compound; functional; remark; result
fluorinated wurtzite ZnO(0001), with 5.6 bridging F per nm²; HSE06//r²SCAN+rVV10; "the slab has an unscreened polarization field; a thin slab's edges, which may be those of its other face"; "valence band maximum relative to the vacuum level -7.65 eV; conduction band minimum relative to the vacuum level -4.71 eV"
fluorinated anatase TiO2(001), with 4.7 terminal F per nm²; HSE06//r²SCAN+rVV10; "the real surface's reconstruction is left out; a thin slab's edges, which may be those of its other face"; "valence band maximum relative to the vacuum level -9.74 eV; conduction band minimum relative to the vacuum level -5.73 eV"
bare tetragonal SrTiO3(001), SrO-ended; r²SCAN+rVV10; "the real surface's reconstruction is left out; a thin slab's edges, which may be those of its other face"; "valence band maximum relative to the vacuum level -4.12 eV; conduction band minimum relative to the vacuum level -1.72 eV"
diamond(111), with one H on each top C atom; r²SCAN+rVV10; a thin slab's edges, which may be those of its other face; valence band maximum relative to the vacuum level -3.81 eV